At the PET-OMat-S (machine-learned potential) level, In4NP3 in P3m1, trigonal shows a stiffness matrix element C44 of 26.54 GPa, an isotropic Poisson ratio (VRH) of 0.296, a hardness (Vickers, empirical estimate) of 4.647 GPa, an isotropic aggregate VP of 4.635 km s⁻¹, a speed of sound (shear waves, polycrystal) of 2.493 km s⁻¹ and a Debye temperature from elastic constants of 288.4 K.
At the PBEsol level, dihafnium sulfide (Hf2S) in P63/mmc, hexagonal (under +0.75% shear between [0001] and [11-20]) shows a calculated VBM–CBM gap of 0.00 eV.